{"compound": "ordered InSe0.75S0.25", "space_group": "P-3m1", "system": "neutral missing Se atom (V_Se) (site 1 of 3), 48-atom supercell, elemental reference states", "method": "N12", "remark": "doubtful: it includes the strain energy of another functional's geometry", "E_f [eV]": 2.13}
{"compound": "Al2Ga2SrBa", "space_group": "P4mm", "system": "neutral missing Ga atom (V_Ga) (site 1 of 2), 24-atom supercell, elemental reference states", "method": "r²SCAN", "E_f [eV]": 2.25}